Simulation summary

Formula  Space group  System  Method  Remark  Equilibrium activation energy for diffusion by the Mo vacancy mechanism, relative to its most stable site (Mo-rich limit) [eV]  Activation energy for Mo-vacancy-mediated diffusion at equilibrium under C-rich conditions, referenced to the most stable site [eV]
Mo₂C  Pbcn  Hf impurity, rich limits set by the pure elements or spontaneous vacancies, ignoring other compounds  PBEsol on r²SCAN geometries  the same calculation in r2SCAN missed its lab check  5.66  5.35